Simulation summary

At the r²SCAN level, NaTlSeS2 in Cc shows an energy of formation of -0.5 eV per atom. According to BEEF-vdW, SnSi2CGe2 in Imm2 has an energy of formation of 0.4 eV per atom. At the GGA-PBEsol level, Sr2GeSe4 in P2_1/m shows an energy of formation of -1.3 eV per atom. At the r²SCAN level, intermetallic Mg2Y3Lu in P4/mmm shows an energy of formation of -0.1 eV per atom. According to WC, magnesium titanium nitride (MgTiN2) in R-3m (remark: doubtful: it includes the strain energy of another functional's geometry) has an energy of formation of -1.4 eV per atom. At the rVV10 level, Hf2PtSSe5 in P3m1 shows an energy of formation of -1.0 eV per atom. At the GGA-PBEsol level, Hg2As3P in Pc shows an energy of formation of 0.1 eV per atom. According to r²SCAN, barium magnesium zinc selenide (Ba6MgZnSe8) in R32 has an energy of formation of -2.0 eV per atom.